{"compound": "adlayer of Al(CH₃) on the Al termination of Al₃Ta(110)", "system": "1.4 nm² cell", "method": "optB88-vdW//rev-vdW-DF2", "remark": "not checked against measurements; lies above a mixture of thinner and denser layers in rev-vdW-DF2", "mean formation energy per adsorbate at 2.9 per nm², against Al(s), CH₄(g) and H₂(g) [eV]": 0.26, "mean formation energy per adsorbate at 4.3 per nm², against Al(s), CH₄(g) and H₂(g) [eV]": 0.14}
{"compound": "alpha-alumina", "system": "P_Al defect, charge +1, spin 1/2, about C3 symmetry, nucleus: Al with 6 O at 1.83 to 1.97 Å, 3.67 Å from the atom with the most spin, mean of 3 alike", "method": "HSE06", "remark": "this charge is never the stable one; the isotropic part lacks core polarization", "smallest-magnitude principal component of A(²⁷Al) [MHz]": 4.20, "principal ²⁷Al hyperfine coupling of second-largest magnitude [MHz]": 4.71, "principal ²⁷Al hyperfine coupling of largest magnitude [MHz]": 7.19}
{"compound": "reaction Al(hfac)(CH3)2* → Al(hfac)(CH3)* + CH3* on Ru(0001)", "system": "hfac: hexafluoroacetylacetonate", "method": "harmonic transition-state theory on RPBE//rev-vdW-DF2", "remark": "the reactant is unbound in this method, so this means little", "base-10 logarithm of the forward reaction rate constant in s⁻¹ at 200 °C": 11.9, "base-10 logarithm of the forward reaction rate constant in s⁻¹ at 300 °C": 12.1, "base-10 logarithm of the forward reaction rate constant in s⁻¹ at 400 °C": 12.2}
{"compound": "P21/m AuAl(010) with a flat, clean surface", "system": "160 Å² surface cell, cell with β = 92°", "method": "LAK + Boltzmann transport", "remark": "the same calculation in r2SCAN missed its lab check on pure metals", "1 − p, with p the Fuchs specularity parameter (0 for specular reflection)": 0.234, "current-direction-averaged slope of film resistivity versus inverse thickness per surface, thick-film limit [μΩ cm nm]": 4.78, "resistivity increase due to surface scattering times film thickness, per surface, for thick films carrying current along [100] [μΩ cm nm]": 7.07, "added resistivity times thickness per surface of a thick film (current perpendicular to [100]) [μΩ cm nm]": 2.52, "pre-relaxation diffuseness 1 - p of electron scattering (0 if perfectly specular)": 0.229, "resistivity size-effect coefficient per surface, Δρ × t, thick-film limit, diffuse limit (p = 0) [μΩ cm nm]": 20.40}
{"compound": "gas-phase reaction AlH3 + HF → AlH2F + H2", "method": "r2SCAN-D4//PBE0-D3(BJ)", "enthalpy of reaction at 298 K [kJ/mol]": -182.0}
{"compound": "planar fault with fault vector ≈ [0.61 -0.59 0.55] obtained by relaxing the 1/2[1 1̄ 1](2 3 1) APB in CsCl-type RuAl", "method": "r2SCAN", "remark": "it slid to another displacement vector as it relaxed", "distance from the center of the largest interstitial hole to the nearest nucleus [angstrom]": 1.77}
{"compound": "silicon dangling bond with two Si neighbors and one O neighbor, near the interface of a Hf₀.₅Zr₀.₅O₂/SiO₂ bilayer on Si(001)", "system": "0.5 Å into the Si from interface 4, the lower (001) face of Si against SiO2", "method": "HSE06", "remark": "one site in one model; this method failed its lab check", "vertical CTL (-1 → 0) referenced to the Si VBM [eV]": 0.55, "E(q = 0, geometry of q = -1) − E(q = 0, relaxed geometry) [eV]": 0.55, "configuration-coordinate difference ΔQ between the 0 and -1 charge states [amu^½ Å]": 3.1}
{"compound": "a Si dangling bond (backed by two Si and one O) with added H near the interface of Al2O3 on Si(001)", "system": "0.6 Å into the Si from interface 2, the lower (001) face of Si against Al2O3", "method": "HSE06", "remark": "one site in one model", "total spin moment in charge state 0 [Bohr magnetons]": 0.00}
{"compound": "solid Co", "space_group": "P63/mmc", "system": "etch reaction Co(s) + 2 HCl(g) + PMe3(g) → CoCl2(PMe3)(g) + H2(g)", "method": "r2SCAN+rVV10", "remark": "another spin state is close in energy", "overall reaction energy per atom removed [eV]": -0.65}
{"compound": "amorphous SiO2", "system": "reaction Si-O + HF → Si-F + H-O of one molecule with one Si-O bond, at one 1.63 Å bond picked as typical, with the attacked Si bonded to 4 O, and the leaving O to 2 Si at an angle of 126° to the bond", "method": "r2SCAN on r2SCAN+rVV10 geometries", "remark": "barely checked against measurements; a learned potential made the glass; probably about 0.2 eV too low, to judge by coupled cluster on molecules; the highest of 2 saddles", "ΔE‡ (relative to the separated gas molecule and glass) [eV]": 1.10, "energy barrier relative to the most stable pre-reaction complex at the bond [eV]": 1.42}
{"compound": "gaseous Mo(OH)4", "method": "r2SCAN-D4//PBE0-D3(BJ)", "E(BS singlet) − E(triplet) [kJ/mol]": 30.9}
{"compound": "O monovacancy close to the am-Al₂O₃/beta-Ga₂O₃(2̄01) heterointerface", "system": "6.0 Å into the β-Ga2O3 from interface 1, total charge 0, reaction: the O vacancy + H2 → 2 H on its cations", "method": "r2SCAN+rVV10 + transition-state theory with a kT/h prefactor", "remark": "one path at one site in one model; not checked against measurements", "log10 of the ZPE-corrected reverse rate constant in s⁻¹ at 125 °C": -11.4, "log10 of the ZPE-corrected reverse rate constant in s⁻¹ at 400 °C": -1.2}
{"compound": "Mg in place of Al paired with Hf in place of Al at the 180° domain wall on (21-30) in wurtzite AlN", "system": "an IDB* with a kink every 2½ cells, whose step moves those kinks, charge 0, defect at (0.333, 0.667, 0) and (-0.667, -0.333, 0) of the non-polar parent's cell, one defect per 82 Å² of wall", "method": "LDA on r2SCAN+rVV10 geometries", "remark": "not checked against measurements", "largest overall uphill energy for the domain wall to get past the defect, easier of the two directions [eV]": 1.087, "overall activation energy for the domain wall to cross the defect, harder direction [eV]": 1.152, "domain-wall propagation barrier in the absence of the defect, at equal wall area [eV]": 0.976}
{"compound": "nitrogen vacancy (V_N) in the vicinity of the Si₂N₂O/Si(001) interface", "system": "0.4 Å into the amorphous Si2N2O from interface 1, total charge +2, reaction: H in the N vacancy → the vacancy + H on a nearby anion", "method": "r2SCAN", "remark": "one path at one site in one model; only H's modes are counted; not checked against measurements", "zero-point energy correction to the forward activation energy, with hydrogen [eV]": -0.084, "ZPE(TS) − ZPE(initial state), D isotope [eV]": -0.059, "ZPE(transition state) − ZPE(final state) for hydrogen [eV]": -0.164, "ZPVE correction to the reverse reaction barrier with D [eV]": -0.116, "zero-point energy of the products minus that of the reactants, with hydrogen [eV]": 0.081, "ΔE_ZPE (reaction, D) [eV]": 0.057}
{"compound": "N(CH₃)₃/Cu(111)", "method": "optB88-vdW//rev-vdW-DF2", "remark": "the same calculation in rev-vdW-DF2 missed its lab check", "ΔE_ads (negative for stable adsorption) [eV]": -0.92, "ΔE_f (vs. CH₄(g), NH₃(g), H₂(g)) [eV]": 1.69}
{"compound": "Si2ON2", "space_group": "Cmc21", "system": "interstitial P, with the pure elements as reservoirs", "method": "r2SCAN with HSE06 band edges", "remark": "a lower state may be missing; not checked against measurements", "defect formation energy at mid-gap [eV]": 4.89, "thermodynamically stable charge state at E_F = E_VBM + E_g/2 [e]": 0.00}
{"compound": "amorphous HfO₂ surface with an OH density of 6.7 nm⁻²", "system": "reaction [I]* + Hf(NMe2)4 → NMe2* + [I]Hf(NMe2)3 (Hf(NMe2)4 = tetrakis(dimethylamido)hafnium) at a full inhibitor layer of iodoethane (bound by EtI → C2H5* + I*; 1.7 per nm²), 1.19 nm² cell", "method": "HSE06-D3(BJ)//r2SCAN+rVV10", "remark": "not checked against measurements; from a constrained structure, not a true saddle; one patch of a glass that a learned potential made; the constraint may raise the top", "E_TS relative to the separated reactants [eV]": -0.52}
{"compound": "gaseous PMe2(SMe)", "system": "name: (methanethiolato)dimethylphosphine", "method": "B2GP-PLYP-D3(BJ)//ωB97X-D3(BJ)", "remark": "not checked against measurements; the ion is at best metastable", "EA_ad [eV]": -0.52, "vertical detachment energy (VDE) of the anion [eV]": 0.99}
{"compound": "F atom elimination from RuF₂(CO) upon gas-phase electron capture to leave the RuF(CO)⁻ anion", "method": "PBE0-D3(BJ)//ωB97X-D3(BJ)", "remark": "not checked against measurements", "thermochemical threshold at 0 K [eV]": 1.95}
{"compound": "bare W(110)", "system": "O atom (bonded to H and C, and to W of the surface) of intact adsorbed HCOOH, coverage 0.88 per nm²", "method": "RPBE ΔSCF on r2SCAN+rVV10 geometries", "remark": "its lab check passed, but had no case like this", "O 1s core-level binding energy relative to E_F (calibrated against one experimental peak) [eV]": 533.36}
{"compound": "gas-phase dissociation InMe2Ph⁺ → InMe2 + Ph⁺", "method": "ωB97M-V//ωB97X-D3(BJ)", "remark": "not checked against measurements", "E_diss at 0 K [eV]": 3.22}
{"compound": "H₃PO₄-induced splitting of Ga(OH)₂(H₂O)-PH₂ (GaP model cluster) at its Ga–P bond under aqueous conditions", "system": "3 further explicit waters, etchant at 1 mol/L, a path on which the metal first binds the new group", "method": "ωB97M-V/C-PCM//B3LYP-D4", "remark": "this method missed its lab check; the metal has fewer neighbors than in many solids, so may react far more easily than its film; the metal may hold too few waters; ωB97M-V's barriers on metals are below measured ones", "Δ‡G at 25 °C (greatest increase from the reactants or any preceding local minimum) [kJ/mol]": 84.8, "per-bond log10 TST rate (rate in s⁻¹) for 1 M etchant at T = 25 °C": -2.1}
{"compound": "H interstitial defect in a low-density amorphous InGaZnO₄ network (5.53 g cm⁻³)", "system": "mean over sites", "method": "HSE06 (relaxed in HSE06)", "remark": "a learned potential made the glass; not checked against measurements; in r2SCAN it would probably ionise first at some sites", "lowest barrier for a single H hop between metal atoms, charge state -1 [eV]": 0.91}
{"compound": "ScAl₇N₈", "space_group": "Cm", "system": "Naᵢ defect, an ordered alloy", "method": "HSE06", "remark": "a lower state may be missing; the carriers may be the host's own; this method missed its lab check on levels", "free-to-bound emission linewidth at 300 K (hole capture in charge state 0) [eV]": 0.71}